First-principles data

orthorhombic Co₅CuAl₆ (Cmmm) was studied in DFT (PBEsol), where its magnetic moment equals 0.05 μB per atom.

trigonal CdCo₂F₆(10-11) (P-31m) (13.2-Å-thick slab) was studied in DFT (PBEsol), where its magnetic moment equals 0.67 μB per atom.